Calculated properties

In on Ge's site in free-standing monolayer GeSe (puckered); r²SCAN+rVV10 with spin–orbit coupling (remark: such values missed their lab check); transition level ε(1+/0) measured from the VBM: 0.25 eV; transition level ε(1+/0) measured down from the CBM: 1.32 eV; vacuum-referenced (+1/0) charge transition level: -4.72 eV; transition level ε(0/1-) measured from the VBM: 0.73 eV; transition level ε(0/1-) measured down from the CBM: 0.83 eV; vacuum-referenced (0/-1) charge transition level: -4.24 eV
a-InGaZnO (In:Ga:Zn = 3:1:1), O atom (bonded to 2 In and 1 Ga; 3.84 Å from the defect) at interstitial H (charge +1; as a hydroxyl; nearest metals In at 2.5 Å, Zn at 2.6 Å, In at 2.8 Å, In at 2.8 Å and Zn at 2.8 Å); HSE06 on r²SCAN geometries (remark: such values missed their lab check; a learned potential made the glass; includes a lasting rearrangement of the glass); C_Q(¹⁷O): -3.51 MHz
O-vacancy defect near the interface of an amorphous HfO2 film on amorphous InGa3Zn2O8, at a depth of 1.4 Å in amorphous InGa3Zn2O8 from interface 1, with 2 Ga and 1 Hf nearest neighbors; hybrid DFT (HSE06) (remark: one site in one model; one charge is only metastable; includes a wider rearrangement of the stack; not converged with the cell's size; a lower structure may be missing; this method missed its lab check); Et − Ev (+2/+1), a-InGa3Zn2O8: 4.22 eV; separation between the amorphous InGa3Zn2O8 conduction-band edge and the +2/+1 trap level, EC − Et: -1.36 eV; Et − Ev (+2/+1), a-HfO2: 3.70 eV; separation between the amorphous HfO2 conduction-band edge and the +2/+1 trap level, EC − Et: 1.85 eV
acid attack by aqueous H3O⁺ on the silicon nitride model cluster Si(NH2)(OH)2-N(SiH3)2 with hydrolysis of its Si–N bond, associative pathway, 3 additional explicit waters, etchant concentration 1 mol/L; r²SCAN-D4/SMD//B3LYP-D4 (remark: this method missed its lab check; ωB97M-V's Si-N barriers are far below those from measured etch rates); Gibbs free energy barrier at 25 °C (largest rise from the reactants or any preceding minimum): 28.5 kJ/mol; per-bond log10 TST rate (rate in s⁻¹) for 1 M etchant at T = 25 °C: 7.8
amorphous In-Ga-Zn oxide (In:Ga:Zn = 2:1:1), O atom (bonded to 2 In and 1 Ga; 2.11 Å from the defect) at interstitial H (charge -1; as a hydroxyl; nearest metals Zn at 2.4 Å, Ga at 2.9 Å, In at 2.9 Å, In at 2.9 Å and In at 3.0 Å); HSE06 on r²SCAN geometries (remark: such values missed their lab check; a learned potential made the glass; it may ionize in a larger cell; metals trap two of the electrons, and in HSE06 such forms are almost never as stable as charge +1); C_Q(¹⁷O): 4.63 MHz
wurtzite BeO with Mg on 41.7% of the cation sites, stress-free, one quasi-random Be28Mg20O48 cell, single domain; r²SCAN+rVV10 (remark: not checked against measurements); piezoelectric coefficient e33: 2.01 C/m2; piezoelectric coefficient e31: -0.51 C/m2; piezoelectric coefficient e15: -0.18 C/m2; clamped-film piezoelectric coefficient e31,f: -1.59 C/m2
hydroxylated m-ZrO2(-111) at a bridging OH coverage of 4.5 nm⁻², intact adsorbed EtOH, θ = 0.75 nm⁻²; r²SCAN on r²SCAN+rVV10 geometries (remark: a bond of the surface opens); vacuum level (VL) shift due to the adsorbate, referenced to the adsorbate-free surface: -0.23 eV
reaction Al(CH3CH(CH2)CH3)(iPr-amd)* → Al(iPr-amd)* + CH3CH(CH2)CH3* on Al/Ni-terminated NiAl(110), iPr-amd: N,N'-diisopropylacetamidinate; RPBE//rev-vdW-DF2; ETS − EIS, with the adsorbed reactant as initial state: 0.52 eV
hydroxylated monoclinic HfO2(-111) (2.3 terminal OH and 2.3 bridging OH per nm²) with adsorbed B2H6, molecular adsorption, coverage 0.76 nm⁻²; r²SCAN+rVV10 (remark: at best metastable, as a reacted form is lower in r2SCAN+rVV10); Bader charge on the adsorbate (net, positive for electron loss): 0.01 e; adsorption-induced vacuum level shift: -0.09 eV
the reaction Ta(CH3)3Cl2* + H* → Ta(CH3)2Cl2* + CH4* on Al-terminated Al3Ta(110); harmonic transition-state theory on r²SCAN+rVV10//rev-vdW-DF2 (remark: the same calculation in rev-vdW-DF2 missed its lab check on barriers); common logarithm of the rate constant of the back reaction in s⁻¹ per site, at 300 °C and unit coverages: -12.0
CHCHCHCC on the (111) surface of molybdenum; r²SCAN+rVV10//rev-vdW-DF2 (remark: the same calculation in rev-vdW-DF2 missed its lab check); energy of formation from CH4(g) and H2(g): 4.22 eV
gas-phase oxidative-addition TS for RhCl(CO)2 + H2O → RhH(OH)Cl(CO)2, singlet PES; ωB97X-D3(BJ); O-H distance (breaking bond): 1.63 Å; breaking-bond O-H MBO: 0.24; Rh···O separation in the nascent bond: 1.98 Å; Mayer bond order of the developing rhodium–oxygen bond: 0.70; Rh···H separation in the nascent bond: 1.54 Å; Mayer bond order of the developing rhodium–hydrogen bond: 0.73
amorphous Ga-Zn oxide (Ga:Zn = 2:1), O atom (bonded to 1 Ga and 2 Zn at 1.83 to 1.93 Å), defect-free, quenched sample 2; LAK on r²SCAN geometries (remark: such values missed their lab check; a learned potential made the glass); C_Q(¹⁷O): 5.30 MHz
Fe(CO)3 + H⁻ channel of DEA to gaseous FeH(CO)3; B2GP-PLYP-D3(BJ)//ωB97X-D3(BJ) (remark: not checked against measurements; spin-contaminated); thermochemical onset at 0 K: 2.24 eV
gas-phase electron-impact dissociative ionization e + IrOI2 → IrI2⁺ + O + 2e; PBE0-D3(BJ)//ωB97X-D3(BJ) (remark: not checked against measurements; a ground state's spin is unsure); thermochemical onset at 0 K: 13.30 eV
gas-phase dissociative ionization e⁻ + SiH2(OtBu) → SiH2 + OtBu⁺ (rearranged) + 2 e⁻; r²SCAN-D4//ωB97X-D3(BJ) (remark: not checked against measurements); thermochemical onset at 0 K: 9.84 eV
hcp Ru (11-23)[1-100] symmetrical tilt grain boundary containing Al, dopant on Ru site, 1.21 dopant atoms/nm²; r²SCAN + Landauer transport (remark: this method missed its lab check on pure metals' clean boundaries; may not be converged); RA_doped − RA_clean: -0.009 fΩ m²; specific resistance: 0.641 fΩ m²; mean electron reflection probability: 52.8 %; Landauer conductance divided by cross-sectional area: 0.8232 ×10¹⁵ S/m²
second transition state in the aqueous cleavage of the Si-C bond of Si(OH)3-C(SiH3)3 (a cluster model of SiC or SiCO) by acid hydrolysis with H3O⁺, 3 further explicit waters, etchant at 1 mol/L, associative path; at this point: Si-C breaks and 3 H transfers; ωB97M-V/SMD//B3LYP-D4; Si(central)–C(leaving) Wiberg index: 0.14; intrinsic atomic orbital (IAO) charge on the Si center: 1.92 e; IAO charge on the leaving C: -1.53 e
tetragonal (P42/nmc) Hf0.5Zr0.5O2, clamped to the polar phase's (111) plane at -1% biaxial strain, in its own lowest orientation, one quasi-random Hf16Zr16O64 cell; DFT (LDA) (remark: not checked against measurements); direction-averaged optical permittivity: 5.41
RuAl (110) surface, bare before adsorption, with 12.0 × 10¹⁴ N atoms/cm² adsorbed, reaction NH3(g) → N(surface) + 3/2 H2(g), 1.00 nm² surface cell; rev-vdW-DF2//r²SCAN+rVV10 (remark: r2SCAN+rVV10 missed its lab check; a rebuilt layer, which a real surface needn't reach; r2SCAN+rVV10's magnetism here may be an artefact); average reaction energy from zero to this coverage: 0.35 eV
gas-phase protolysis Si(CH3)3(N(CH3)2) + N2H4 → Si(CH3)3(NHNH2) + HN(CH3)2; transition-state theory with Eckart tunneling on PW6B95-D3(BJ)//ωB97X-D3(BJ) (remark: the same calculation in ωB97M-V missed its lab check on rates); log10 of the bimolecular rate constant in cm³/(molecule·s) at 100 °C (high-pressure limit): -33.3; log10 of the bimolecular rate constant in cm³/(molecule·s) at 200 °C (high-pressure limit): -29.5; log10 of the bimolecular rate constant in cm³/(molecule·s) at 300 °C (high-pressure limit): -27.0; log10 of the bimolecular rate constant in cm³/(molecule·s) at 400 °C (high-pressure limit): -25.2
4H-SiC in P63mc, Tc on Si's site, in its lowest form at each charge; DD-r²SCAN (remark: not checked against measurements); relaxation volume (charge state -1, electron reservoir at the VBM): 7.0 Å^3; relaxation volume (charge state -1, electron reservoir at the CBM): 6.5 Å^3; ∂E^f/∂ε_biax, (001) plane, tensile ε > 0, q = -1, EF = VBM: -156 meV/%; formation energy strain slope, uniaxial tension ∥ [100], q = -1, EF − E_VBM = 0: -62 meV/%
aqueous cleavage of the Ge-O bond of Ge(OH)3-OSiH3 (a cluster model of SiGe's oxide) by H2O2 (keeping its O-O bond), associative pathway, 3 additional explicit waters, etchant concentration 1 mol/L; ωB97M-V/C-PCM//B3LYP-D4 (remark: this method missed its lab check); ΔGRC relative to isolated reactants (T = 25 °C): 20.5 kJ/mol; activation free energy ΔG‡ from the isolated reactants to TS1 at 25 °C (H transfer with formation of the Ge-O bond): 49.4 kJ/mol; free energy ΔG of the reaction intermediate referenced to infinitely separated reactants (adduct, 25 °C): 45.8 kJ/mol; ΔG(separated reactants → TS2) for Ge–O bond cleavage with transfer of hydrogen at 25 °C: 74.4 kJ/mol; ΔG(separated reactants → product complex) at 25 °C: 42.2 kJ/mol
gaseous Ru(chd)(CO)2, chd: 1,3-cyclohexadiene; ωB97X-D3(BJ); dipole moment μ: 2.56 D